DFT results

Within r²SCAN, the interface between Au5Sn and GaN (000-1) is found to have an interfacial energy of 0.84 J m-2.
the interface between AuSn and Ga2AsP (110) was studied in r²SCAN, where its interfacial energy equals 0.70 J m-2.
Within r²SCAN, the interface between Sc3RuC4 and Si (110) is found to have an interfacial energy of 0.30 J m-2.
the interface between Ho and InGaP2 (001) was studied in r²SCAN, where its interfacial energy equals -3.76 J m-2.
Within r²SCAN, the interface between Be and ZnSe (001) is found to have an interfacial energy of 1.63 J m-2.
Within r²SCAN, YIr2 on α-Ga2O3(11-20) is found to have an interfacial energy of -1.40 J m-2.
Within r²SCAN, the interface between OsB2 and 4H-SiC (000-1) is found to have an interfacial energy of 1.75 J m-2.
the interface between Mo3Ge and Ge (001) was studied in r²SCAN, where its interfacial energy equals 1.11 J m-2.
Within r²SCAN, the interface between TiPt3 and AlGaN2 (0001) is found to have an interfacial energy of 1.13 J m-2.
the interface between TiCu2Al and ZnSe (001) was studied in r²SCAN, where its interfacial energy equals 0.85 J m-2.
Within r²SCAN, the interface between PtSn and AlP (110) is found to have an interfacial energy of 0.64 J m-2.
Within r²SCAN, the interface between Li and CdS (10-10) is found to have an interfacial energy of -4.27 J m-2.